First-principles data

| Formula | Symmetry | System | Functional | Remark | Result |
|---|---|---|---|---|---|
| Gd2OSe2(101) surface | Pnma | terminated by Se (out of GdSe2) over GdSe (out of GdSe2) and GdSe | r2SCAN | - | filled surface-state level above E_v 0.51 eV; onset of empty surface states below the bulk CB edge 0.10 eV; directionally averaged tensile surface stress 0.0 N/m |
| cubic Sc2O3 | Ia-3 | As on O's site | HSE06 | further charges may be stable | (3+/+) CTL above the VBM 2.69 eV; (3+/+) CTL below the CBM 3.02 eV; (+/-) CTL above the VBM 3.63 eV; (+/-) CTL below the CBM 2.09 eV |
| Mo3S4(010) surface | P-1 | terminated by S over S, 2 Mo and S | r2SCAN | - | vacuum work function 5.5 eV |
| Ag2AlBSe4(101) surface | I-4 | terminated by Ag over Se and, on the other side, terminated by Se over B | r2SCAN | - | average surface energy of the two slab faces 0.29 J/m^2; average tensile surface stress (τ_11 + τ_22)/2 0.3 N/m |
| BaMgF4(110) surface | Cmcm | terminated by F over Ba, from the bulk band edges | r2SCAN | - | IP 7.4 eV |
| InGa3N4 | P3m1 | - | r2SCAN with HSE06 band edges | - | p-type pinning energy E_pin(p) − E_VBM 1.11 eV; n-type pinning energy below the conduction band minimum -1.50 eV |
| Li2PtH6 | Fm-3m | Zn_Li center, equilibrated with the crystal's decomposition phases | r2SCAN with HSE06 band edges | - | defect formation energy of the +1 charge state for E_F at the valence band edge -0.93 eV; defect formation energy of the 0 charge state for E_F at the valence band edge 2.93 eV; defect formation energy of the -1 charge state for E_F at the valence band edge 7.05 eV |
| Cs2RbInP2 | Ibam | C on P's site, in the growth that favours it most | r2SCAN+rVV10 with HSE06 band edges | - | E_form (E_F at midgap) 3.51 eV |
| Ni2PtS6 | C2/m | (20-1) surface, ending in 3 S over Ni2Pt | r2SCAN+rVV10 | - | outward shift δz of outer S atoms with respect to mid-slab 0.02 Å |
| Cu2Al2Te3Se | C2 | Al_Cu center | HSE06 | further charges may be stable | (2+/0) CTL above the VBM 1.20 eV; (2+/0) CTL below the CBM 0.84 eV |
| β-Ga2O3 | C2/m | nearest-neighbor F_O–N_O pair | r2SCAN | - | binding energy of the complex (energy released on pairing) for (F_O-N_O)^{••} from F_O^{•} + N_O^{•} -0.35 eV; binding energy of the complex (energy released on pairing) for (F_O-N_O)^{•} from F_O^{•} + N_O^{×} 0.06 eV; binding energy of the complex (energy released on pairing) for (F_O-N_O)^{×} from F_O^{•} + N_O′ 0.72 eV |
| C14H28CoN2O12(100) surface | P-1 | terminated by H over C, from the bulk band edges | HSE06 | - | electron affinity χ 2.8 eV |